DFT results

Formula & Space group & Case & Functional & Remark & Result & lab value \\
\hline
ZrN & #194 & - & PBE & without LO-TO splitting & top optical phonon 619 cm-1 & - \\
HgZn3S4 & P3m1 & +2% biaxial strain in the (10-10) plane & Stillinger-Weber (force field) & - & energy relative to the unstrained cell 5.794 meV/atom; mean in-plane stress, positive in tension 2.135 GPa & - \\
BiSbSe3 & R3m & - & PBE+D3(BJ) & - & lowest optical phonon at the zone centre (negative if imaginary) 48.60 cm⁻¹ & - \\
GeSb2Se2Te2 & #166 & P = 2 GPa & revTPSS & - & density of states within about 0.2 eV of the Fermi level 0.451 states/eV per atom & - \\
Li3N & P6/mmm & +2% biaxial strain in the (0001) plane, other dimensions held & PBEsol & doubtful & mean electronic relative permittivity 5.942; long-wavelength refractive index (mean over directions) 2.438 & unstrained Li3N (P6/mmm): refractive index 2.12 (at 589 nm, only one index listed) \\
Se & P3121 & +1.5% biaxial strain in the (0001) plane & PBE+D3(BJ) & - & lowest optical phonon at the zone centre (negative if imaginary) 121.6 cm⁻¹ & - \\
ordered Mo0.5W0.5O3 & #38 & (001) plane strained biaxially by +1.6%, remaining dimensions unchanged & PBEsol & - & mean distance to the nearest neighbour 1.797 Å; shortest distance from Mo to its first shell of neighbours 1.739 Å; longest distance from Mo to its first shell of neighbours 1.910 Å & - \\
fluorite-type Al2Cu & Fm-3m & -1% biaxial strain in the (001) plane & EAM (force field) & - & lowest optical phonon at the zone centre (negative if imaginary) 321.3 cm⁻¹ & - \\